DFT results

With r2SCAN, we obtain for Si₃Ge:Bi (P-4m2, [Bi] = 1.9×10²⁰ cm⁻³, 1.56% of Ge sites) (periodically doped ordered alloy, neutral impurities, r2SCAN cell parameters from before doping, excluding SOC) (remark: the same calculation in HSE06 missed its lab check) an optical effective mass along the c axis (undoped host, rigid bands, same electron concentration) of 0.311 m0 and a conductivity effective mass perpendicular to c (pristine host, rigid-band model, same electron density) of 0.581 m0.

With TASK on r2SCAN geometries, we obtain for anatase TiO₂ (I41/amd) with Sb/(Sb+Ti) = 3.12% (9.1×10²⁰ cm⁻³) (periodically doped with neutral impurities, r2SCAN cell parameters from before doping, excluding SOC) (remark: the same calculation in HSE06 missed its lab check) an optical effective mass along the c axis (undoped host, rigid bands, same electron concentration) of 6.26 m0 and a conductivity effective mass perpendicular to c (pristine host, rigid-band model, same electron density) of 0.638 m0.

With HSE06 on r2SCAN geometries, we obtain for GaN (P63mc) with Zr on 6.25% of the Ga sites (2.7×10²¹ cm⁻³) (periodic array of neutral dopants, at the undoped r2SCAN lattice, no spin-orbit coupling) (remark: this method missed its lab check; dopant states pin the Fermi level, so the carrier count is an estimate) an optical effective mass along the c axis (undoped host, rigid bands, same electron concentration) of 0.476 m0 and a conductivity effective mass perpendicular to c (pristine host, rigid-band model, same electron density) of 0.537 m0.

With LAK on r2SCAN geometries, we obtain for α-Ga2O3 (R-3c) with F on 1.04% of the O sites (6.5×10²⁰ cm⁻³) (periodic array of neutral dopants, at the undoped r2SCAN lattice, no spin-orbit coupling) (remark: the same calculation in HSE06 missed its lab check) an optical effective mass along the c axis (undoped host, rigid bands, same electron concentration) of 0.389 m0 and a conductivity effective mass perpendicular to c (pristine host, rigid-band model, same electron density) of 0.371 m0.

With LAK on r2SCAN geometries, we obtain for α-Ga₂O₃ (R-3c) with F/(F+O) = 2.08% (1.3×10²¹ cm⁻³) (periodically doped with neutral impurities, r2SCAN cell parameters from before doping, excluding SOC) (remark: the same calculation in HSE06 missed its lab check) an optical effective mass along the c axis (undoped host, rigid bands, same electron concentration) of 0.455 m0 and a conductivity effective mass perpendicular to c (pristine host, rigid-band model, same electron density) of 0.430 m0.